First-principles data

Within DFT (r2SCAN), Ho2SiO4Se (Pbcm, no. 57) is found to have a rms displacement at 298 K (Ho, a) of 0.069 Å, a rms displacement at 298 K (Ho, b) of 0.067 Å, a rms displacement at 298 K (Ho, c) of 0.080 Å, a rms displacement at 298 K (Si, a) of 0.056 Å, a rms displacement at 298 K (Si, b) of 0.061 Å and a rms displacement at 298 K (Si, c) of 0.060 Å. Within r²SCAN+rVV10, Cs3Sc2Cl9 (R-3c, no. 167) is found to have a rms displacement at 298 K (Cs, c) of 0.171 Å, a rms displacement at 298 K (Cs, perpendicular to c) of 0.152 Å, a rms displacement at 298 K (Sc, c) of 0.126 Å, a rms displacement at 298 K (Sc, perpendicular to c) of 0.123 Å, a rms displacement at 298 K (Cl, c) of 0.152 Å and a rms displacement at 298 K (Cl, perpendicular to c) of 0.148 Å. Within DFT (r2SCAN), MgAl2Si2 (P-3m1, no. 164) is found to have a rms displacement at 298 K (Mg, c) of 0.117 Å, a rms displacement at 298 K (Mg, perpendicular to c) of 0.131 Å, a rms displacement at 298 K (Al, c) of 0.102 Å, a rms displacement at 298 K (Al, perpendicular to c) of 0.092 Å, a rms displacement at 298 K (Si, c) of 0.095 Å and a rms displacement at 298 K (Si, perpendicular to c) of 0.091 Å. Within DFT (r2SCAN), PbFCl-type CaClF is found to have a rms displacement at 298 K (Ca, c) of 0.108 Å, a rms displacement at 298 K (Ca, perpendicular to c) of 0.089 Å, a rms displacement at 298 K (Cl, c) of 0.107 Å, a rms displacement at 298 K (Cl, perpendicular to c) of 0.107 Å, a rms displacement at 298 K (F, c) of 0.107 Å and a rms displacement at 298 K (F, perpendicular to c) of 0.093 Å. LaPdGa6 (P4/mmm, no. 123) was studied in DFT (r2SCAN), where its rms displacement at 298 K (La, c) equals 0.109 Å, its rms displacement at 298 K (La, perpendicular to c) equals 0.084 Å, its rms displacement at 298 K (Pd, c) equals 0.098 Å, its rms displacement at 298 K (Pd, perpendicular to c) equals 0.089 Å, its rms displacement at 298 K (Ga, c) equals 0.089 Å and its rms displacement at 298 K (Ga, perpendicular to c) equals 0.103 Å. Within DFT (r2SCAN), Sr2Cu2HfS5 (C2/m, no. 12) is found to have a rms displacement at 298 K (Hf, a) of 0.094 Å, a rms displacement at 298 K (Hf, b) of 0.089 Å, a rms displacement at 298 K (Hf, c) of 0.092 Å, a rms displacement at 298 K (S, a) of 0.093 Å, a rms displacement at 298 K (S, b) of 0.089 Å and a rms displacement at 298 K (S, c) of 0.096 Å. Within r²SCAN+rVV10, Na2CdTeS (P3m1) is found to have a rms displacement at 298 K (S, c) of 0.126 Å and a rms displacement at 298 K (S, perpendicular to c) of 0.122 Å. SrNi2(AsO4)2 (R-3) was studied in r²SCAN+U, where its rms displacement at 298 K (Sr, c) equals 0.121 Å, its rms displacement at 298 K (Sr, perpendicular to c) equals 0.138 Å, its rms displacement at 298 K (Ni, c) equals 0.087 Å, its rms displacement at 298 K (Ni, perpendicular to c) equals 0.066 Å, its rms displacement at 298 K (As, c) equals 0.076 Å and its rms displacement at 298 K (As, perpendicular to c) equals 0.066 Å. LiLa2RuO6 (P21/c) was studied in DFT (r2SCAN), where its rms displacement at 298 K (Ru, a) equals 0.061 Å, its rms displacement at 298 K (Ru, b) equals 0.065 Å, its rms displacement at 298 K (Ru, c) equals 0.060 Å, its rms displacement at 298 K (O, a) equals 0.086 Å, its rms displacement at 298 K (O, b) equals 0.091 Å and its rms displacement at 298 K (O, c) equals 0.086 Å. KHSeO3 (P-1, no. 2) was studied in DFT (r2SCAN), where its rms displacement at 298 K (K, a) equals 0.145 Å, its rms displacement at 298 K (K, b) equals 0.141 Å, its rms displacement at 298 K (K, c) equals 0.141 Å, its rms displacement at 298 K (H, a) equals 0.195 Å, its rms displacement at 298 K (H, b) equals 0.169 Å and its rms displacement at 298 K (H, c) equals 0.169 Å. Within DFT (r2SCAN), In3GaN4 (Cm, no. 8) is found to have a rms displacement at 298 K (In, a) of 0.071 Å, a rms displacement at 298 K (In, b) of 0.070 Å, a rms displacement at 298 K (In, c) of 0.070 Å, a rms displacement at 298 K (Ga, a) of 0.066 Å, a rms displacement at 298 K (Ga, b) of 0.069 Å and a rms displacement at 298 K (Ga, c) of 0.066 Å. Ba2CuO2Cl (R-3m, no. 166) was studied in DFT (r2SCAN), where its rms displacement at 298 K (Ba, c) equals 0.125 Å, its rms displacement at 298 K (Ba, perpendicular to c) equals 0.105 Å, its rms displacement at 298 K (Cu, c) equals 0.110 Å, its rms displacement at 298 K (Cu, perpendicular to c) equals 0.125 Å, its rms displacement at 298 K (O, c) equals 0.115 Å and its rms displacement at 298 K (O, perpendicular to c) equals 0.126 Å. Gd4B4O11F2 (C2/c, no. 15) was studied in DFT (r2SCAN), where its rms displacement at 298 K (O, a) equals 0.085 Å, its rms displacement at 298 K (O, b) equals 0.073 Å, its rms displacement at 298 K (O, c) equals 0.073 Å, its rms displacement at 298 K (F, a) equals 0.082 Å, its rms displacement at 298 K (F, b) equals 0.101 Å and its rms displacement at 298 K (F, c) equals 0.125 Å. Within DFT (r2SCAN), Cu2TiSe3 (C2/m) is found to have a rms displacement at 298 K (Se, a) of 0.093 Å, a rms displacement at 298 K (Se, b) of 0.093 Å and a rms displacement at 298 K (Se, c) of 0.090 Å. Y2GeO5 (P21/c) was studied in DFT (r2SCAN), where its rms displacement at 298 K (O, a) equals 0.089 Å, its rms displacement at 298 K (O, b) equals 0.078 Å and its rms displacement at 298 K (O, c) equals 0.089 Å. Ba3HfSn2O9 (P-3m1, no. 164) was studied in DFT (r2SCAN), where its rms displacement at 298 K (Ba, c) equals 0.075 Å, its rms displacement at 298 K (Ba, perpendicular to c) equals 0.075 Å, its rms displacement at 298 K (Hf, c) equals 0.052 Å, its rms displacement at 298 K (Hf, perpendicular to c) equals 0.052 Å, its rms displacement at 298 K (Sn, c) equals 0.050 Å and its rms displacement at 298 K (Sn, perpendicular to c) equals 0.050 Å. Within r²SCAN+U, Zn2GaV3O8 (R-3, no. 148) is found to have a rms displacement at 298 K (O, c) of 0.068 Å and a rms displacement at 298 K (O, perpendicular to c) of 0.068 Å. AgZnAsO4 (I-4, no. 82) was studied in DFT (r2SCAN), where its rms displacement at 298 K (Ag, c) equals 0.259 Å, its rms displacement at 298 K (Ag, perpendicular to c) equals 0.139 Å, its rms displacement at 298 K (Zn, c) equals 0.142 Å, its rms displacement at 298 K (Zn, perpendicular to c) equals 0.134 Å, its rms displacement at 298 K (As, c) equals 0.135 Å and its rms displacement at 298 K (As, perpendicular to c) equals 0.099 Å. CsSmS2 (R-3m, no. 166) was studied in r²SCAN+rVV10, where its rms displacement at 298 K (Cs, c) equals 0.113 Å, its rms displacement at 298 K (Cs, perpendicular to c) equals 0.135 Å, its rms displacement at 298 K (Sm, c) equals 0.095 Å, its rms displacement at 298 K (Sm, perpendicular to c) equals 0.084 Å, its rms displacement at 298 K (S, c) equals 0.095 Å and its rms displacement at 298 K (S, perpendicular to c) equals 0.095 Å. Within DFT (r2SCAN), La3GaOS5 (Pnma, no. 62) is found to have a rms displacement at 298 K (La, a) of 0.084 Å, a rms displacement at 298 K (La, b) of 0.075 Å, a rms displacement at 298 K (La, c) of 0.087 Å, a rms displacement at 298 K (Ga, a) of 0.082 Å, a rms displacement at 298 K (Ga, b) of 0.087 Å and a rms displacement at 298 K (Ga, c) of 0.093 Å. Within r²SCAN+rVV10, AgCuIn2Se4 (I-42m, no. 121) is found to have a rms displacement at 298 K (Ag, c) of 0.212 Å, a rms displacement at 298 K (Ag, perpendicular to c) of 0.171 Å, a rms displacement at 298 K (Cu, c) of 0.153 Å, a rms displacement at 298 K (Cu, perpendicular to c) of 0.154 Å, a rms displacement at 298 K (In, c) of 0.127 Å and a rms displacement at 298 K (In, perpendicular to c) of 0.118 Å. Ba2GeSb4S10 (P4_2/mbc, no. 135) was studied in r²SCAN+rVV10, where its rms displacement at 298 K (S, c) equals 0.117 Å and its rms displacement at 298 K (S, perpendicular to c) equals 0.127 Å. Within DFT (r2SCAN), Cu3NbTeSe3 (R3m, no. 160) is found to have a rms displacement at 298 K (Cu, c) of 0.116 Å, a rms displacement at 298 K (Cu, perpendicular to c) of 0.120 Å, a rms displacement at 298 K (Nb, c) of 0.080 Å, a rms displacement at 298 K (Nb, perpendicular to c) of 0.082 Å, a rms displacement at 298 K (Te, c) of 0.088 Å and a rms displacement at 298 K (Te, perpendicular to c) of 0.107 Å. Ti2Nb2C3 (C2/m, no. 12) was studied in DFT (r2SCAN), where its rms displacement at 298 K (C, a) equals 0.061 Å, its rms displacement at 298 K (C, b) equals 0.058 Å and its rms displacement at 298 K (C, c) equals 0.060 Å. Within r²SCAN+U, YCrWO6 (Pna2_1, no. 33) is found to have a rms displacement at 298 K (W, a) of 0.050 Å, a rms displacement at 298 K (W, b) of 0.052 Å, a rms displacement at 298 K (W, c) of 0.049 Å, a rms displacement at 298 K (O, a) of 0.071 Å, a rms displacement at 298 K (O, b) of 0.071 Å and a rms displacement at 298 K (O, c) of 0.068 Å. Within DFT (r2SCAN), perovskite SmScO3 is found to have a rms displacement at 298 K (Sm, a) of 0.064 Å, a rms displacement at 298 K (Sm, b) of 0.074 Å, a rms displacement at 298 K (Sm, c) of 0.070 Å, a rms displacement at 298 K (Sc, a) of 0.061 Å, a rms displacement at 298 K (Sc, b) of 0.062 Å and a rms displacement at 298 K (Sc, c) of 0.062 Å. Ba2GaBiO (P2_1/m, no. 11) was studied in r²SCAN+rVV10, where its rms displacement at 298 K (Ba, a) equals 0.120 Å, its rms displacement at 298 K (Ba, b) equals 0.103 Å, its rms displacement at 298 K (Ba, c) equals 0.112 Å, its rms displacement at 298 K (Ga, a) equals 0.120 Å, its rms displacement at 298 K (Ga, b) equals 0.111 Å and its rms displacement at 298 K (Ga, c) equals 0.115 Å. CrSnO(BO3) (Pnma, no. 62) was studied in r²SCAN+U, where its rms displacement at 298 K (B, a) equals 0.076 Å, its rms displacement at 298 K (B, b) equals 0.064 Å, its rms displacement at 298 K (B, c) equals 0.074 Å, its rms displacement at 298 K (O, a) equals 0.088 Å, its rms displacement at 298 K (O, b) equals 0.066 Å and its rms displacement at 298 K (O, c) equals 0.082 Å. NaNd(SO4)2 (P-1, no. 2) was studied in DFT (r2SCAN), where its rms displacement at 298 K (Na, a) equals 0.129 Å, its rms displacement at 298 K (Na, b) equals 0.130 Å, its rms displacement at 298 K (Na, c) equals 0.181 Å, its rms displacement at 298 K (Nd, a) equals 0.070 Å, its rms displacement at 298 K (Nd, b) equals 0.076 Å and its rms displacement at 298 K (Nd, c) equals 0.083 Å. BaAl2(P2O7)2 (P-1, no. 2) was studied in DFT (r2SCAN), where its rms displacement at 298 K (P, a) equals 0.063 Å, its rms displacement at 298 K (P, b) equals 0.062 Å, its rms displacement at 298 K (P, c) equals 0.062 Å, its rms displacement at 298 K (O, a) equals 0.083 Å, its rms displacement at 298 K (O, b) equals 0.082 Å and its rms displacement at 298 K (O, c) equals 0.082 Å. Within DFT (r2SCAN), stannite-type Cu2ZnGeS4 is found to have a rms displacement at 298 K (Cu, c) of 0.116 Å, a rms displacement at 298 K (Cu, perpendicular to c) of 0.118 Å, a rms displacement at 298 K (Zn, c) of 0.107 Å, a rms displacement at 298 K (Zn, perpendicular to c) of 0.102 Å, a rms displacement at 298 K (Ge, c) of 0.082 Å and a rms displacement at 298 K (Ge, perpendicular to c) of 0.083 Å. Within DFT (r2SCAN), YHf2F11 (Ibam, no. 72) is found to have a rms displacement at 298 K (F, a) of 0.111 Å, a rms displacement at 298 K (F, b) of 0.121 Å and a rms displacement at 298 K (F, c) of 0.153 Å.